At the PBEsol level, Cu on the Si site (Cu$_{Si}$) in CoSi (cobalt monosilicide) [P2$_{1}$3] (remark: not checked against measurements) shows a formation energy relative to that of Cu's most stable site (extreme Co-rich limit, where a native defect costs no energy) of 0.00 eV, a formation energy relative to that of Cu's most stable site (extreme Si-rich limit, where a native defect costs no energy) of 2.28 eV and a formation energy relative to that of Cu's most stable site (chemical potentials midway between their two extremes) of 0.25 eV.